compound  space group  system  method  remark  result
CdGa2SiAs4  I-42m, #121  -  PBEsol  -  Debye temperature (elastic) 313.0 K
ZrGe2O6(11-20)  P-31m, #162  t_film = 9.8 Å  HSEsol  -  calculated min. direct gap 5.370 eV
HfZrW2C4  C2/m, #12  neutral point defect Zr_W, 32 atoms per supercell  PBEsol  doubtful: it relaxed to a cell whose proportions differ from the given one's by over 8%  mean density of states in a window of roughly ±0.4 eV centred on EF 0.299 states/eV per atom
AgIn5S4Se4  P-42m  Zn substituting for In (next to 2 S and 2 Se), 1 in 10  AM05  doubtful: it includes the strain energy of another functional's geometry  substitutional energy 0.46 eV
MgZn3SeTe3  Cm, #8  -  r2SCAN+D3(BJ)  -  calculated energy band gap 1.50 eV
Na3VO3S  R3c  Si substituting for V, 1 in 4  TPSS  -  total magnetic moment per cell 1 μB; maximum atom-resolved spin moment 0.269 μB
CsCl-type RhGa(110)  -  t_film = 10.6 Å  WC  -  work function Φ 4.92 eV
lonsdaleite germanium  -  point defect Ni_Ge, 1 out of 48  r2SCAN+rVV10  doubtful  total magnetic moment per cell 0.250 μB; maximum atom-resolved spin moment 0.117 μB
rubidium hexabromotellurate(IV) (Rb2TeBr6)  I4/m, #87  point defect Se_Br (1-fold site), 1 out of 24  r2SCAN  -  lattice parameter a 7.583 Å; unit cell dimension c 11.10 Å; mean dopant–nearest-neighbour distance 2.438 Å; atomic volume change ΔΩ/Ω0 -0.696 %
ordered In0.5Ga0.5N  Cc, #9  neutral point defect Cu_i, relative to the pure elements, supercell of 32 atoms  r2SCAN+D3(BJ)  -  ΔEf 4.07 eV
Sc2CuS  -  (110) film, about 10 Å thick (on the ordered crystal's own axes), with Y for the outermost Sc  HSE06  -  calculated energy band gap 0.00 eV
Fr2SnI4  -  (100)-oriented film, ≈12-Å-thick layer with the outermost I substituted by Cl, indices in the ordered crystal's lattice basis  SCAN+rVV10  -  IP 4.75 eV
ordered Mg0.5Zn0.5S(010)  Pnma, #62  t_film = 3.7 Å  HISS  doubtful: the cells may differ in a second way, such as a distortion that only some of them made, so their differences needn't come from the stated change  IP 7.56 eV
La6PS5  C2/m  (010) surface, 6.2 Å film  r2SCAN+SOC  -  work function Φ 2.08 eV
BaAuIn2Si(100)  I4mm, #107  t_film = 9.2 Å  mBEEF  doubtful: it includes the strain energy of another functional's geometry  γ_surf 0.65 J/m^2
Mg2Zn4S5N  Cm, #8  pair in the close arrangement  HSE06  -  calculated width of the largest electronic gap close to EF 2.959 eV; calculated energy of the lowest unoccupied state relative to the highest occupied state 0.000 eV
Dy2O2S  P-3m1  -  PBEsol  -  magnetization M 2.00 Bohr magnetons per atom
SnGe11  Pmm2  neutral Ge vacancy (site 2 of 7), 24-atom cell, Ge-rich  PET-MAD-S 1.6 (machine-learned potential)  -  ΔEf 1.96 eV
AcAuAsH  P3m1  Pb substituting for Au, 1 in 8  PET-OMat-S (machine-learned potential)  -  substitutional energy 2.38 eV
CaLa2HfO6  R3, #146  point defect Sb_Hf, 1 out of 4  r2SCAN  -  calculated width of the largest electronic gap close to EF 2.495 eV; calculated energy of the lowest unoccupied state relative to the highest occupied state 0.580 eV
barium silicide (BaSi2)  P6/mmm, #191  -  WC  -  mean density of states in a window of roughly ±0.4 eV centred on EF 0.544 states/eV per atom
Mg3Y3AuCu2  P31m  neutral Au-on-Cu antisite, 27-atom cell, from the pure elements  HSE06  doubtful: it includes the strain energy of another functional's geometry  ΔEf -1.54 eV
ThPbI6  P-31c, #163  -  r2SCAN  -  lattice parameter a 7.744 Å; unit cell dimension c 14.27 Å
ZnMoN2(11-20)  P6_3/mmc, #194  t_film = 7.2 Å  HISS  -  calculated min. direct gap 1.122 eV
MgPt8(110)  I4/mmm, #139  t_film = 5.9 Å  r2SCAN  -  γ_surf 2.01 J/m^2
Sc2C  P-3m1  (10-10) surface, 5.7 Å film  SevenNet-l3i5 (machine-learned potential)  -  γ_surf 1.06 J/m^2
Y2Pd5Si2  P4/mmm, #123  -  r2SCAN+SOC  -  mean density of states in a window of roughly ±0.4 eV centred on EF 0.331 states/eV per atom
Sc4AgZnGa2  R-3m, #166  point defect Ta_Sc (8-fold site), 1 out of 16  r2SCAN  -  lattice parameter a 4.738 Å; unit cell dimension c 23.11 Å; mean distance between the dopant and its 8 nearest neighbours 2.874 Å; atomic volume change ΔΩ/Ω0 -1.233 %
ordered Mg0.5Hg0.5I  R-3m, #166  -  PBEsol  -  me* 0.42 m0
RuCoNiCu2Al5  Amm2, #38  -  HSE06  -  mean density of states in a window of roughly ±0.4 eV centred on EF 0.216 states/eV per atom; DOS spin polarization near EF 5.44 %; maximum atom-resolved spin moment 1.444 μB; alloy formation enthalpy from the Amm2 parent compounds RuNi2Cu2Al5 and RuCo2Cu2Al5 -0.395 meV atom⁻¹
Zn2In2S5  R3m  Se substituting for S (next to 1 Zn), 1 in 20  r2SCAN+D3(BJ)  -  lattice parameter a 3.871 Å; unit cell dimension c 45.51 Å; mean dopant–nearest-neighbour distance 2.332 Å; atomic volume change ΔΩ/Ω0 0.632 %
Fe5Sb4  Imm2  -  PBEsol  -  V/N 15.8 A^3/atom